{"formula": "Hf5ZrB3N2", "sg": "P1", "xc": "MS-B86bl", "remark": "doubtful: it includes the strain energy of another functional's geometry", "alloy formation enthalpy from the C2/m parent compounds Zr6B3N2 and Hf6B3N2 [meV per atom]": 0.647}